Simulation summary

[r2SCAN] amorphous In-Zn oxide (In:Zn = 1:5), O atom (bonded to 3 Zn; 3.44 Å from the defect) at interstitial H (charge +1; as a hydroxyl; nearest metals Zn at 2.4 Å, Zn at 2.5 Å, Zn at 2.5 Å, Zn at 2.6 Å and In at 2.7 Å) (remark: not checked against measurements; a learned potential made the glass; without the cell's charged background, about 0.2 eV higher per unit of positive charge; with the core hole its sign may differ): ΔE_B(O 1s, initial state) with respect to the pristine-film O average = -0.65 eV, ΔE_B(O 1s, initial state) with respect to the same site in the defect-free cell = -0.16 eV